Calculated properties

rev-vdW-DF2 gives the reaction cyclo[C(CHC)CHCHCHCH]* + O* → cyclo[C(CHC)CCHCHCH]* + OH* on Ru(0001) (remark: not checked against measurements) a ΔE of reaction with adsorbates at infinite separation of 1.30 eV. DD-PBE0 on HSE06 geometries gives a substitutional Zn impurity next to F at an interstitial site in Si-I (charge +1, spin 1, about Cs symmetry, nucleus: F with 1 Si at 1.64 Å and 1 Zn at 2.09 Å, part of the defect, 3.1 Å from the atom with the most spin) (remark: the ground state is unsure; not fully relaxed; sensitive to the k-mesh) an a_iso(¹⁹F) of -5.21 MHz, a ¹⁹F dipolar hyperfine coupling T (A∥ = A_iso + 2T) of -2.59 MHz and a spin density integrated over the atom's Voronoi cell of 0.024 electrons. a mean-field microkinetic model on RPBE//rev-vdW-DF2 (worse than guessing on published processes) predicts that thermal ALD of Al3Ta on Al-terminated Al3Ta(110) using TaBr5, AlI3 and H2 in sequence (doses: 10 Pa for 2 s then 100 Pa for 10 s then 100 Pa for 10 s, with 5 s purges) (remark: this model missed its lab check; saturation is unsure, as dense layers rebuild the surface; self-limited growth, off the film's composition) has a net Al gain per ALD cycle at a substrate temperature of 400 °C of 0.00 atoms/nm² and a net Ta gain per ALD cycle at a substrate temperature of 400 °C of 0.41 atoms/nm². scalar-relativistic r²SCAN gives the Ba–W pair (neutral atoms, isolated) (lowest electronic state found, interaction energy divided by the bare nuclear Coulomb repulsion) (remark: not checked against measurements; lacks spin-orbit coupling, which matters here) a Coulomb screening factor for atoms 1.2 Å apart of 0.00267, a Coulomb screening factor for atoms 1.3 Å apart of 0.00189, a Coulomb screening factor for atoms 1.4 Å apart of 0.00133, a Coulomb screening factor for atoms 1.5 Å apart of 0.000923, a Coulomb screening factor for atoms 1.6 Å apart of 0.000620 and a Coulomb screening factor for atoms 1.8 Å apart of 0.000251. r²SCAN ΔSCF on r²SCAN+rVV10 geometries gives a C atom (bonded to 3 H and C) of intact adsorbed EtCOOH on bare NiAl(110) (coverage 1.08 per nm²) (remark: not checked against measurements; the hole is probably overscreened in this small cell; a charge-transfer final state, so the main line may lie higher) a C 1s binding energy shift relative to C bonded to 3 H and C in gas-phase propionic acid, after adding the work function of the adsorbate-free surface of 0.06 eV and a final-state (screening) part of the C 1s shift (relative to C bonded to 3 H and C in gaseous EtCOOH, after adding the adsorbate-free surface's work function) of -1.15 eV. LAK on r²SCAN geometries predicts that a Zn atom (bonded to 4 O; 3.96 Å from the defect) at interstitial H (charge +1; as a hydroxyl; nearest metals Zn at 2.5 Å, Ga at 2.6 Å, In at 2.6 Å, Zn at 2.9 Å and In at 3.1 Å) in amorphous InGaZnO4 (cooled at 270 K/ps) (remark: such values missed their lab check; a learned potential made the glass; the sign means little, as η is near 1) has a C_Q (e²qQ/h) of ⁶⁷Zn of -27.0 MHz. HSE06 hybrid DFT gives an As-for-O substitution in MgO (space group Fm-3m, cubic) (remark: a charge may not be stable; the host's gap may be too narrow; not checked against measurements) a (4+/3+) defect level above the top of the valence band of 0.97 eV and a (4+/3+) defect level below the bottom of the conduction band of 5.57 eV. optB86b-vdW gives a bilayer van der Waals heterostructure of HfSe2 on GaSe with parallel AbbA BcA stacking (sites labeled bottom to top, uppercase for anions and lowercase for cations, strained to the same lattice parameter) (remark: not checked against measurements) a potential step (top vacuum minus bottom vacuum) of -58.8 mV, an interlayer shear mode (SM) frequency for rigid layers of 13.8 cm⁻¹ and a rigid-layer breathing mode frequency of 27.1 cm⁻¹. RPBE//rev-vdW-DF2 gives the reaction SiHI2* → SiI2* + H* on Si-terminated tetragonal WSi2(112) (remark: no saddle, as the path falls straight to the products) a peak energy of the proposed reaction pathway with respect to the adsorbed reactant of 0.48 eV. ωB97X-D3(BJ) gives the gas-phase abstraction Ru(PhEt)(chd) + CH3 → Ru(cyclo[CH2CHCHCHCHCH])(PhEt) + CH4 (PhEt: ethylbenzene, chd: 1,3-cyclohexadiene) a molar reaction entropy Δ_rS at T = 298 K and p = 1 bar of 3.6 J/(mol K) and a ZPE contribution to the enthalpy of reaction of 2.9 kJ/mol. HISS predicts that a Si self-interstitial in β-Si3N4 (total magnetic moment 0 μB for q = 0 and 1 μB for q = -1) (remark: the spin is unsure) has a mass-weighted lattice relaxation ΔQ between the 0 and -1 charge states of 3.91 amu^½ Å and a largest atomic displacement between the 0 and -1 charge states of 0.64 Å. rev-vdW-DF2//r²SCAN+rVV10 predicts that GeH4/β-Ga2O3(010) (clean surface) (coverage 0.73 per nm², reacted: split into GeH3 (on O) and H (on Ga), 1 Ge-H bond opened) (remark: not checked against measurements; the surface is metastable, as it has a lower form; other products may be lower) has a reactive adsorption energy E_ads vs. gas-phase adsorbate (more negative = stronger binding) of -1.53 eV.